First-principles data

LaNiAl4Ge2 (R-3m, no. 166), +2% (0001) biaxial strain, out-of-plane dimension fixed
functional: DFT (PBEsol)
density of states within about 0.2 eV of the Fermi level: 0.246 states/eV per atom
energy relative to the unstrained cell: 10.06 meV/atom
mean in-plane stress, positive in tension: 4.017 GPa

RbGeAs (P3m1, no. 156), using the KGeAs cell parameters
functional: PBEsol+D3
calculated band gap: 0.27 eV

Sr2ZnO3 (Immm)
functional: BEEF-vdW
hole mass (harmonic mean over directions): 1.848 m_e
shear modulus (Hill average): 45.04 GPa
Young's modulus (Hill average): 115.3 GPa
Poisson's ratio (Hill average): 0.280
longitudinal speed of sound in a polycrystal: 5.383 km/s

LaTaN2Se (P4mm)
functional: DFT (PBEsol)
bulk modulus: 113 GPa

Mo3Ru2Cu3 (P-4m2)
functional: DFT (PBEsol)
lowest optical phonon at the zone centre (negative if imaginary): 110.7 cm⁻¹
resistivity from phonons at 300 K (in the basal plane): 75.93 μΩ cm
resistivity from phonons at 300 K (along c): 75.72 μΩ cm
electron-phonon coupling constant λ: 0.984
electrons' mean free path at 300 K: 1.948 nm

WRu2Zn (Fm-3m, no. 225)
functional: PET-OMAD-S (machine-learned potential)
volume: 13.8 Å³ per atom

BaYbB2O6 (R-3)
functional: SevenNet-0 (machine-learned potential)
elastic constant C44: 16.21 GPa
Poisson's ratio (Hill average): 0.362
longitudinal speed of sound in a polycrystal: 3.958 km/s
transverse speed of sound in a polycrystal: 1.839 km/s
elastic Debye temperature: 249.6 K

Rh3P2 (P-4m2, no. 115)
functional: HSEsol
calculated band gap: 0.00 eV

MoAlSi (P3212, no. 153)
functional: DFT (LDA)
density of states within about 0.2 eV of the Fermi level: 0.539 states/eV per atom

GaAl2P2As (Imm2)
functional: DFT (r2SCAN)
transverse speed of sound in a polycrystal: 3.867 km/s
elastic Debye temperature: 461.9 K

CuGaC4N4 (P-43m)
functional: DFT (r2SCAN)
lowest optical phonon at the zone centre (negative if imaginary): 62.77 cm⁻¹
mean electronic relative permittivity: 2.784
long-wavelength refractive index (mean over directions): 1.669
birefringence (extraordinary less ordinary index): 0.000

Ge3C (Imm2, no. 44)
functional: DFT (PBEsol)
Vickers hardness (empirical estimate): 10.18 GPa
longitudinal speed of sound in a polycrystal: 5.822 km/s
transverse speed of sound in a polycrystal: 3.455 km/s
elastic Debye temperature: 443.9 K

NbCoMo4 (Cmm2), +0.8% biaxial strain in the (001) plane
functional: PET-MAD-S 1.6 (machine-learned potential)
lowest optical phonon at the zone centre (negative if imaginary): 49.62 cm⁻¹

LaYCN2O2 (P3m1, no. 156)
functional: DFT (PBEsol)
bulk modulus: 116 GPa

La2MgZnN (P4/mmm, no. 123)
functional: PET-OMat-S (machine-learned potential)
bulk modulus: 62 GPa

WHfSe3Te (P3m1, no. 156)
functional: rVV10
formation energy: -0.56 eV per atom

elemental gallium (Cmcm, no. 63), pressure: 3 GPa
functional: DFT (PBEsol)
longest distance from Ga to its first shell of neighbours: 2.856 Å
change in volume: -4.695 %

Ti2SiGe3 (Amm2, no. 38)
functional: HISS+SOC
calculated band gap: 0.00 eV

MgHg2ZnSe4 (P-42m)
functional: DFT (PBEsol)
shear modulus (Hill average): 16.97 GPa
Young's modulus (Hill average): 46.00 GPa
elastic constant C11: 67.82 GPa
elastic constant C12: 47.01 GPa
elastic constant C13: 46.17 GPa

Ca2MnSeO6 (I4/m, no. 87)
functional: hybrid DFT (HSE06)
remark: not the ground state
net magnetic moment: 0.30 μB per atom

FeNi2S4 (C2/m, no. 12), using the FeNi2Se4 cell parameters
functional: SevenNet-0 (machine-learned potential)
lowest optical phonon at the zone centre (negative if imaginary): -68.61 cm⁻¹

Ti2Ag (I4/mmm), +1% uniaxial strain along [100]
functional: EAM (force field)
remark: without LO-TO splitting
highest zone-center phonon frequency: 242 cm⁻¹

K4Ca2Cd2BiSb3 (Fmm2, no. 42)
functional: PET-MAD-S 1.6 (machine-learned potential)
volume: 35.1 Å³ per atom

TiTa3N4 (P-6m2, no. 187), using the TiMo3N4 cell parameters
functional: hybrid DFT (HSE06)
calculated band gap: 0.00 eV

Al2ZnSnN4 (Pm, no. 6)
functional: DFT (r2SCAN)
mean electron effective mass: 0.20 electron masses

CsRbK2I4 (P2/m)
functional: AM05
remark: doubtful: it includes the strain energy of another functional's geometry
formation energy: -1.56 eV per atom

magnesium carbodiimide (P63/mmc, no. 194), ε_[1-100] = -3.6%, uniaxial
functional: hybrid DFT (HSE06)
mean transverse strain: 0.732 %

LaAgMg4In (P4/mmm, no. 123)
functional: PET-OMAD-S (machine-learned potential)
elastic constant C44: 30.10 GPa
highest zone-centre vibration of the computed cell: 243.7 cm⁻¹
Poisson's ratio (Hill average): 0.252
longitudinal speed of sound in a polycrystal: 4.271 km/s
transverse speed of sound in a polycrystal: 2.459 km/s
elastic Debye temperature: 280.6 K

Ti3TaNb2Mo3Al3 (Cmm2, no. 35)
functional: TPSS
calculated band gap: 0.00 eV

gallium monosulfide (R-3m, no. 166), ε = -3% along [11-20], all other strain components zero
functional: MACE-MPA-0+D3(BJ) (machine-learned potential)
energy relative to the unstrained cell: 7.447 meV/atom
uniaxial stress, positive in tension: -3.739 GPa

CsKAuAs (Ama2), on the lattice of RbKAuAs
functional: DFT (PBEsol)
lowest optical phonon at the zone centre (negative if imaginary): 45.17 cm⁻¹

YGaGe2 (P4/mmm)
functional: MS-B86bl
remark: doubtful
mean Fermi velocity: 7.782 10⁵ m/s